DFT results

compound  space group  functional  maximum magnetic moment on an individual atom [Bohr magnetons]  magnetic polarization J [T]  energy change from FM to the most stable non-FM ordering [meV per magnetic atom]
rhombohedral VMg₃O₄  R3̄m  r²SCAN+U  2.17  0.00  -280